beta-AlGaO3 (100) surface, film thickness 5.9 Å by GGA-PBEsol -> surface energy 0.52 J/m²
Sr (Fm-3m), (001) surface, 18.0 Å film by RPBE -> work function 2.40 eV [experimental value: Sr (fcc, Fm-3m): work function 2.59 eV]